DFT results

Task: estimate the HSE06 result for ordered CdS0.75Se0.25 (space group No. 6) (sheared by +3% between the [100] and [001] axes).
Answer: mean distance to the closest neighbouring atom 2.562 angstrom, shortest Se–neighbor distance in the first coordination shell 2.633 angstrom and first-shell Se bond distance (max.) 2.660 angstrom

Task: estimate the r²SCAN result for Pt2Cu3 (space group R-3m) (on the lattice of Co2Cu3).
Answer: mean distance to the closest neighbouring atom 2.416 angstrom and mean Pt-site bond distance (CN = 12) 2.584 angstrom